Calculated properties

[PBE0-D3(BJ)/SMD//B3LYP-D4] H2PO4⁻ pathway for Si–N cleavage of the SiO_xN_y model cluster Si(OSiH3)(NH2)2-NHSiH3 in water, 3 further explicit waters, etchant at 1 mol/L, associative path (remark: this method missed its lab check; ωB97M-V's Si-N barriers are far below those from measured etch rates): Gibbs energy barrier at 25 °C (largest rise from the reactants or any minimum reached first) = 34.7 kJ/mol, log10 of the Eyring rate per bond in s⁻¹ (25 °C, 1 mol/L of etchant) = 6.7
[optB86b-vdW on r2SCAN geometries] TiB2 [#191], dissolved Be, rich limits set by the pure elements or spontaneous vacancies, ignoring other compounds (remark: the same calculation in r2SCAN missed its lab check; may not be converged with the cell's size; this route is in doubt): equilibrium activation energy of diffusion by Ti vacancies, from its most stable site (Ti-rich) = 14.61 eV, equilibrium activation energy of diffusion by Ti vacancies, from its most stable site (B-rich) = 6.71 eV
[harmonic transition-state theory on optB88-vdW//rev-vdW-DF2] the reaction Al(C2H5)2(hfac)* → Al(C2H5)2* + hfac* on Al/Cu-terminated θ-CuAl2(101), hfac: hexafluoroacetylacetonate (remark: the same calculation in rev-vdW-DF2 missed its lab check on barriers; the surface itself rearranges; the path may rise further; only an estimate, as no saddle converged): log10 of the backward rate constant in s⁻¹ (300 °C, per site at unit coverages) = 8.6
[r2SCAN ΔSCF on r2SCAN+rVV10 geometries] bare Co(0001) surface, C atom (in C2H6Al; bonded to 3 H and Al; C-Al 2.02 Å) of the adsorbed product of the step AlHMe2 → AlMe2* + H*, coverage 1.19 per nm² (remark: not checked against measurements; the product may have lower forms): core-level C 1s binding-energy shift (relative to C bonded to 3 H and Al in gaseous AlHMe2, after adding the adsorbate-free surface's work function) = -1.60 eV, initial-state part of the C 1s shift (relative to C bonded to 3 H and Al in gaseous AlHMe2, after adding the adsorbate-free surface's work function) = 1.29 eV, final-state (screening) part of the C 1s shift (relative to C bonded to 3 H and Al in gaseous AlHMe2, after adding the adsorbate-free surface's work function) = -2.89 eV